{"formula": "ZnBiS2Cl", "sg": "#12", "xc": "DFT (r2SCAN)", "mean Zn-site bond distance (CN = 6) [Å]": 2.540}
{"formula": "Zn6S5Se", "sg": "#12", "xc": "DFT (r2SCAN)", "mean Zn-site bond distance (CN = 6) [Å]": 2.554}